DFT results

Within r²SCAN, CaPt3P2F2 in C2/m is found to have an enthalpy of formation of -1.80 eV atom⁻¹.
Within r2SCAN0, MgF₂ in #205 is found to have an enthalpy of formation of -3.87 eV atom⁻¹. Measurements on MgF2 (rutile, P42/mnm) find a formation enthalpy of -1124 kJ/mol, or -3.883 eV/atom.
BiRuTaO₇ in #14 was studied in r2SCAN+rVV10, where its enthalpy of formation equals -1.78 eV atom⁻¹.
Within r²SCAN, MnFeN2 in P-4m2 is found to have an enthalpy of formation of -0.32 eV atom⁻¹.
Within r²SCAN, Ba₂MnAlN₃ in #2 is found to have an enthalpy of formation of -0.84 eV atom⁻¹.
Within r2SCAN+rVV10, YMg₃AsP₂ in #62 is found to have an enthalpy of formation of -1.02 eV atom⁻¹.
K₅TbCu₈F₃₂ in #89 was studied in HSE, where its enthalpy of formation equals -2.05 eV atom⁻¹.
Within r²SCAN, MoN₉ in #87 is found to have an enthalpy of formation of 0.05 eV atom⁻¹.